Si2SnGe (P-4m2), 1 + 1 superlattice | GFN1-xTB (tight binding) | volume: 24.9 Å³/atom
Cu<sub>2</sub>GeTeSe<sub>2</sub> (Cmc2<sub>1</sub>, orthorhombic) | r²SCAN | volume: 23.2 Å³/atom
rubidium manganese bromide (Rb<sub>2</sub>MnBr<sub>4</sub>) (I4/mmm, tetragonal) | PBEsol (remark: not the ground state) | volume: 33.4 Å³/atom
Ta<sub>4</sub>ReWMnCr (Pmm2, orthorhombic), SL with (m, n) = (1, 1) | r²SCAN+rVV10 | volume: 15.4 Å³/atom
Co4PtNi (P6/mmm) | PBEsol | volume: 11.4 Å³/atom
Y<sub>2</sub>NiRh intermetallic (Pmmn, orthorhombic), SL with (m, n) = (2, 2) | SevenNet-0 (machine-learned potential) | volume: 22.2 Å³/atom
SrAgIn<sub>2</sub>Sn intermetallic (I4mm, tetragonal) | r²SCAN+SOC | volume: 27.0 Å³/atom
RbCsKCu3P2 (R3m), 1 + 1 superlattice | PBEsol | volume: 25.1 Å³/atom